Calculations on substitutional Si on the Al site complexed with substitutional Si on the Al site in alpha-Al$_{2}$O$_{3}$ (R$\bar{3}$c, #167) (charge -1, spin 1/2, about C3 symmetry, nucleus: O with 4 Al at 1.85 to 1.98 Å, 4.11 Å from the atom with the most spin, mean of 3 alike) with HSE06 hybrid DFT (remark: this charge is never the stable one) yield a ¹⁷O A-tensor eigenvalue of smallest magnitude of -2.97 MHz, a ¹⁷O principal hyperfine coupling constant (middle by magnitude) of -3.01 MHz, a largest-magnitude principal value of the ¹⁷O hyperfine tensor of -4.23 MHz and a core correction A$_{1c}$ to the ¹⁷O Fermi-contact hyperfine coupling of 0.18 MHz.
With HSE06 hybrid DFT, we obtain for substitutional Nb on the Hf site complexed with substitutional Sr on the Hf site in monoclinic HfO$_{2}$ (charge -2, spin 1/2, about C1 symmetry, nucleus: O with 3 Hf at 2.06 to 2.31 Å and 1 Nb at 2.32 Å, 2.32 Å from the atom with the most spin) a ¹⁷O A-tensor eigenvalue of smallest magnitude of 1.41 MHz, a ¹⁷O principal hyperfine coupling constant (middle by magnitude) of 3.17 MHz, a largest-magnitude principal value of the ¹⁷O hyperfine tensor of -6.20 MHz and a core correction A$_{1c}$ to the ¹⁷O Fermi-contact hyperfine coupling of 0.90 MHz.
With HSE06 hybrid DFT, we obtain for Co on Ti's site in rutile TiO2 (P42/mnm) (charge +2, spin 3/2, about Cs symmetry, nucleus: O with 1 Co at 1.83 Å and 2 Ti at 2.17 to 2.20 Å, with the most spin, mean of 2 alike) (remark: a lower, rearranged state exists) a ¹⁷O A-tensor eigenvalue of smallest magnitude of 21.4 MHz, a ¹⁷O principal hyperfine coupling constant (middle by magnitude) of 24.1 MHz, a largest-magnitude principal value of the ¹⁷O hyperfine tensor of -101 MHz and a core correction A$_{1c}$ to the ¹⁷O Fermi-contact hyperfine coupling of 36.5 MHz.
With HSE06 hybrid DFT, we obtain for substitutional C on the O site complexed with substitutional Si on the Hf site in HfZrO$_{4}$ (Pc, #7) (polar orthorhombic phase, Hf and Zr in alternate (001) planes, charge +1, spin 1/2, on the O site with 2 Hf and 1 Zr at a mean 2.11 Å, about C1 symmetry, nucleus: O with 2 Zr at 2.02 to 2.16 Å and 1 Hf at 2.08 Å, 2.78 Å from the atom with the most spin) a ¹⁷O A-tensor eigenvalue of smallest magnitude of -5.19 MHz, a ¹⁷O principal hyperfine coupling constant (middle by magnitude) of -5.39 MHz, a largest-magnitude principal value of the ¹⁷O hyperfine tensor of -16.1 MHz and a core correction A$_{1c}$ to the ¹⁷O Fermi-contact hyperfine coupling of 2.77 MHz.